Computed values

compound  symmetry  theory  result
monoclinic NaCa2Ta3O10  P2_1, No. 4  r²SCAN  formation energy per atom -3.16 eV per atom
Mn4Cr6Si2Te15  P31m  r2SCAN+rVV10  maximum local magnetic moment 4.25 μ_B; μ0M 0.34 T; absolute spin polarisation at the Fermi level 100 %; energetic preference for ferromagnetism over the lowest-lying alternative ordering -20 meV per magnetic atom
tetragonal cadmium indium selenide  P4_122, No. 91  r2SCAN+rVV10  modulus of elasticity in shear 18 GPa; E-modulus 50 GPa
monoclinic Lu4InTe3  P2/c, No. 13  GGA-PBEsol  density 9.25 g cm⁻³; energy above the lowest-energy combination of other phases 33 meV per atom; total density of states (TDOS) at EF 0.32 per eV per atom